Crystal	Space group	Theory	Remark	Alloy formation enthalpy from the Pmn21 parent compounds Ag2CdSiS4 and Ag2CdSiSe4 [meV per atom]
Ag4Cd2Si2SeS7	Pm	MS-PBEl	doubtful: it includes the strain energy of another functional's geometry	3.613